Crystal  Symmetry  System  Functional  Remark  Result
HgIn  R3̄m  cell and coordinates from the r²SCAN meta-GGA  r2SCAN + Boltzmann transport with a constant mean free path  this method missed its lab check; the bands' parts of the mean Hall coefficient nearly cancel, so unequal scattering could change even its sign  apparent carrier conc. n_Hall at 295 K (from magnitude of avg. R_H) 16.0 ×10²² cm⁻³; carrier Hall mobility normalised to a mean free path of 1 nm at 295 K 0.467 cm²/Vs
RbTe₆  C2/c  after r2SCAN structural relaxation, unit cell with b < a < c  HSE06 + Boltzmann transport with a constant mean free path  the same calculation in r2SCAN missed its lab check; without dispersion, so weakly bound layers or chains may lie too far apart; so anisotropic that a polycrystal's value can lie far from the mean; numerically unsure, as it hardly conducts in one direction  apparent carrier conc. n_Hall at 295 K (from magnitude of avg. R_H) 0.115 ×10²² cm⁻³
Cu3P  P63cm  r2SCAN structure  PBEsol + Boltzmann transport with a constant mean free path  the same calculation in r2SCAN missed its lab check  apparent carrier conc. n_Hall at 295 K (from magnitude of avg. R_H) 0.139 ×10²² cm⁻³; carrier Hall mobility normalised to a mean free path of 1 nm at 295 K 7.79 cm²/Vs
L12 MgAg₃  -  cell and coordinates from the r²SCAN meta-GGA  HSE06 + Boltzmann transport with a constant mean free path  the same calculation in r2SCAN missed its lab check  apparent carrier conc. n_Hall at 295 K (from magnitude of avg. R_H) 19.0 ×10²² cm⁻³; carrier Hall mobility normalised to a mean free path of 1 nm at 295 K 0.379 cm²/Vs
B1 scandium monoselenide  -  cell and coordinates from the r²SCAN meta-GGA  LAK + Boltzmann transport with a constant mean free path  the same calculation in r2SCAN missed its lab check; the lattice has imaginary phonons at 295 K in one or more functionals  apparent carrier conc. n_Hall at 295 K (from magnitude of avg. R_H) 3.15 ×10²² cm⁻³; carrier Hall mobility normalised to a mean free path of 1 nm at 295 K 2.06 cm²/Vs
Y₃Ir  Pnma  r²SCAN meta-GGA geometry, axes labelled b, a, c from longest to shortest  PBEsol + Boltzmann transport with a constant mean free path  the same calculation in r2SCAN missed its lab check  apparent carrier conc. n_Hall at 295 K (from magnitude of avg. R_H) 6.28 ×10²² cm⁻³; carrier Hall mobility normalised to a mean free path of 1 nm at 295 K 0.302 cm²/Vs
TaPt3  P21/m  r2SCAN structure, axes a < b < c  r2SCAN + Boltzmann transport with a constant mean free path  this method missed its lab check; so anisotropic that a polycrystal's value can lie far from the mean  apparent carrier conc. n_Hall at 295 K (from magnitude of avg. R_H) 1.23 ×10²² cm⁻³; carrier Hall mobility normalised to a mean free path of 1 nm at 295 K 1.82 cm²/Vs
LiYCu₂P₂  P3̄m1  cell and coordinates from the r²SCAN meta-GGA  r2SCAN + Boltzmann transport with a constant mean free path  this method missed its lab check; the bands' parts of the mean Hall coefficient nearly cancel, so unequal scattering could change even its sign  apparent carrier conc. n_Hall at 295 K (from magnitude of avg. R_H) 0.352 ×10²² cm⁻³; carrier Hall mobility normalised to a mean free path of 1 nm at 295 K 1.95 cm²/Vs